At the r2SCAN meta-GGA level, Sr₂Ru₃O₈(111) [#12] shows a surface energy σ of 0.9 J/m^2.

At the r2SCAN+rVV10 level, Bi3InTe6 [R3m] shows a volume per atom of 34 Å3/atom.

According to r2SCAN+rVV10, RbBaPO₄ [#62] has a K0 of 65 GPa.

According to r2SCAN+D4, BiSb [#160] has a G-modulus of 21 GPa and an elastic modulus of 53 GPa.

At the r2SCAN meta-GGA level, CdZn₂O₃ [#36] shows a volume per atom of 13 Å3/atom.

According to r2SCAN meta-GGA, MnSiF₆ [#148] has a K0 of 27 GPa.

At the r2SCAN meta-GGA level, Ti₃Cu₄(110) [#139] shows a vacuum work function of 4.4 eV.

At the G₀W₀@r2SCAN level, GeAs₂Se₄ [#166] (start: r²SCAN) shows a smallest direct quasiparticle gap from G0W0 on top of r2SCAN of 0.75 eV and a lowest direct bandgap relative to the fundamental bandgap (one-shot GW from r2SCAN) of 0.00 eV.

According to r2SCAN meta-GGA, BaTiN₂ [#129] has an enthalpy of formation of -1.5 eV atom⁻¹.

According to r2SCAN+rVV10, MgCr₂Se₄ [#227] has a G-modulus of 28 GPa and an elastic modulus of 76 GPa.

At the r2SCAN+rVV10 level, Hf₃Bi₂Sb [#63] shows an enthalpy of formation of -0.4 eV atom⁻¹.

At the r2SCAN+rVV10 level, Ca₃Cu₂Zn₂P₄ [#164] shows a degree of elongation of the equilibrium particle shape of 1, a flatness of the Wulff construction of 1.413, a Wulff area ratio A_{hkl}/A_total for the dominant form of 41 %, a surface energy weighted by Wulff facet area fractions of 0.98 J/m^2, an energy of formation for a particle 5 nanometres in size of -0.781 eV atom⁻¹ and a sphericity of the Wulff shape of 0.90.

According to r2SCAN meta-GGA, HfMoAl [#63] has a magnetic moment of 0.0 μ_B/atom.

According to r2SCAN+rVV10, ZrMoGe [#62] has a K0 of 183 GPa.

At the r2SCAN meta-GGA level, the (112) surface of Zr4RuPd [I422] shows a surface energy σ of 1.8 J/m^2.

According to r2SCAN+rVV10, HoMnO4 [I41/amd] (remark: 4f moments left out) has a magnetic moment of 0.0 μ_B/atom.

At the r2SCAN meta-GGA level, Cu₈AlSi₂ [#71] shows a magnetic moment of 0.0 μ_B/atom.

At the DFT (PBEsol) level, In2Ti5N3 [R-3m] shows a volume per atom of 13 Å3/atom.

At the r2SCAN meta-GGA level, LaNbN₂(103) [#62] shows a surface energy σ of 1.5 J/m^2.

At the r2SCAN meta-GGA level, NiSi₂P₃ [#44] shows a magnetic moment of 0.0 μ_B/atom.

At the DD-RSH-CAM with spin-orbit coupling level, MgZnSeS [#156] shows a calculated energy band gap of 3.8 eV.

According to r2SCAN+rVV10, SrHgIn3 [I4mm] has a ρ_calc of 7.69 g/cm3, an energy above the lowest-energy combination of other phases of -18 meV/atom, a cohesive energy (E_coh) of 2.56 eV atom⁻¹ and a D(EF) of 0.22 per eV per atom.

According to r2SCAN meta-GGA, BaCaO₂ [#141] has a magnetic moment of 0.0 μ_B/atom.

According to r2SCAN meta-GGA, CuGa₃As₂Te₂ [#115] has a lowest energy change on exchanging the positions of two dissimilar atoms of 0.67 eV.

At the r2SCAN+U level, HfV2O6 [Pbcn] shows a K0 of 185 GPa.

At the r2SCAN meta-GGA level, Ta₃S₄ [#164] shows an enthalpy of formation of -1.0 eV atom⁻¹.

According to r2SCAN+U, Sc₃MoO₆ [#206] (element: O, face: (1 1 0)) has a surface oxygen vacancy formation energy of 5.18 eV.

According to r2SCAN+rVV10, K₂Th₂Se₅(100) [#64] has a surface energy σ of 0.3 J/m^2.

According to G0W0 with spin-orbit coupling, Ga4SnSb2Te [I-42m] has a calculated energy band gap of 0.5 eV.

According to r2SCAN+rVV10, La3Cr2N6 [I4/mmm] has a maximum local magnetic moment of 1.20 μB, a magnetization of 0.00 T and an absolute DOS spin polarization at EF of 0.00 %.

At the G₀W₀@r2SCAN level, TlDyTe₄ [#125] (remark: 4f levels left out) shows a calculated G₀W₀ gap of 0.74 eV.

At the r2SCAN meta-GGA level, In₅As₃Se₃ [#157] shows a K0 of 33 GPa.